ScIn2P2Bi [P-6m2] by PBE => D(E) averaged from about 0.2 eV below to about 0.2 eV above E_F 0.599 states/eV per atom
PtNiSi2 [#26], +2% uniaxial deformation along [010], cell otherwise fixed by PBE => computed band gap E_g 0.0 eV